compound; symmetry; case; theory; result
ordered Cd0.5Mg0.5S; Pmn2_1; [001] axis strained uniaxially by -2.4%; r2SCAN; "first-shell S bond distance (max.) 2.545 Å; average transverse strain 1.010 %"
Cu2SiS2Te; Imm2; -; r2SCAN; first-shell S bond distance (max.) 2.308 Å
Cs3TaS2Se2; Fmm2; biaxially strained by +2% in the (001) plane; HSE06; "first-shell S bond distance (max.) 2.253 Å; lattice strain Δd/d0 of the (001) planes -0.889 %"
In2S; Cmcm; -; r2SCAN; first-shell S bond distance (max.) 2.979 Å
Sr2Sb2O2S3; C2/m; +1.2% biaxial strain in the (001) plane; r2SCAN; "first-shell S bond distance (max.) 3.356 Å; lattice strain Δd/d0 of the (001) planes -0.654 %"
ZnCdSSe; Cm; +0.5% biaxial strain in the (001) plane; r2SCAN; "first-shell S bond distance (max.) 2.548 Å; lattice strain Δd/d0 of the (001) planes -0.537 %"
Cu2ZnGeTe3S; Cm; [010] axis strained uniaxially by +3.6%; r2SCAN; "first-shell S bond distance (max.) 2.395 Å; average transverse strain -1.026 %"
TiTeSe2S2; P-1; biaxially strained by +1.2% in the (100) plane; r2SCAN+D3(BJ); "first-shell S bond distance (max.) 2.642 Å; lattice strain Δd/d0 of the (100) planes -0.454 %"
α-SnS; -; biaxially strained by -1.2% in the (010) plane; r2SCAN; "first-shell S bond distance (max.) 2.647 Å; lattice strain Δd/d0 of the (010) planes 0.675 %"
SbS2; C2/m; biaxially strained by -0.5% in the (001) plane; r2SCAN+D3(BJ); "first-shell S bond distance (max.) 2.715 Å; lattice strain Δd/d0 of the (001) planes 0.252 %"
Cs2P2SO5; Imm2; -; r2SCAN; first-shell S bond distance (max.) 2.138 Å
vanadium copper sulfide (V2CuS4); Imm2; at a pressure of 5 GPa; r2SCAN; "first-shell S bond distance (max.) 2.348 Å; relative volume change -6.159 %"